Computed values

The (111) facet of tetragonal lanthanum ditelluride (LaTe₂) (P4/nmm) (terminated by La over Te) was studied in r²SCAN+rVV10, where its mean tensile surface stress (τ11 + τ22)/2 equals 1.1 N/m.
A C-for-As substitution (C_As) in monoclinic ordered BeSiAs₀.₅P₁.₅ (C2) was studied in r²SCAN with HSE06 band edges, where its transition level ε(−1/0) measured from the VBM equals 0.06 eV and its transition level ε(−1/0) measured down from the CBM equals 1.62 eV.
The (001) surface of K3GeO3(NH2) (P-1) (ending in K over K and O, from the bulk band edges) was studied in DFT (r2SCAN), where its EA equals -0.8 eV.
A neutral vacancy on the Hg sublattice (V_Hg) in orthorhombic ordered Hg₀.₂₅Zn₀.₇₅Se (Pmn2₁) (Hg-rich growth conditions) was studied in r²SCAN+rVV10, where its unrelaxed formation energy E_f equals 2.87 eV and its net moment change equals 0.0 μB.